Computed values

According to HSE06+SOC, holes in orthorhombic Hg1 Mg2 S3 in Fdd2 has a thermoelectric power at 600 K and a carrier density of 1e+18 cm⁻³ of 706 uV/K, a thermoelectric power at 600 K and a carrier density of 1e+19 cm⁻³ of 508 uV/K, a thermoelectric power at 600 K and a carrier density of 1e+20 cm⁻³ of 312 uV/K and a thermoelectric power at 600 K and a carrier density of 1e+21 cm⁻³ of 134 uV/K.